Q: What does transition-state theory on ωB97M-V//r2SCAN+rVV10 give for the reaction O-H* + SiHCl3 → O-SiHCl2* + HCl on amorphous SiO2 with 4.1 OH/nm² (1.45 nm² periodic slab, gas held at 10 Pa) (remark: not checked against measurements; one patch of a glass that a learned potential made; the reference surface relaxed to a lower form; the slab has a lower form)?
A: The k_B T² d ln k_des/dT for the gaseous product at 250 °C is 0.30 eV and the log10[k_des(product) (s⁻¹)] at 250 °C is 12.6.

Task: estimate the r2SCAN+rVV10//rev-vdW-DF2 result for MoCp(CO)2(NO) adsorbed on Mo(111) (remark: the same calculation in rev-vdW-DF2 missed its lab check).
Answer: energy of adsorption (negative = exothermic) -6.23 eV and reaction energy of formation from solid molybdenum and the gases CH4, H2O, NH3 and H2 7.21 eV